Calculated properties

## AgAsBa (No. 129)
r2SCAN+rVV10 results
formation energy from the elements: -0.83 eV atom⁻¹